Ca5SnSb2 [I4/mcm] | r2SCAN+rVV10 | average volume per atom: 29.9 Å3/atom
TiRh₇ [Fm-3m, #225] | r2SCAN meta-GGA | average volume per atom: 13.8 Å3/atom
ThRhSb [R3m, #160] | r2SCAN meta-GGA | average volume per atom: 24.5 Å3/atom
PbGe₂Se₂S [Ama2, #40] | r2SCAN+rVV10 | average volume per atom: 24.8 Å3/atom